Calculated properties

Task: estimate the DFT-r2SCAN result for Sc4Ni2RhAu (space group R-3m).
Answer: CIE L* 68, CIE a* 7, CIELAB b* (+ yellow, − blue) 8 and CIE 1976 a,b chroma 11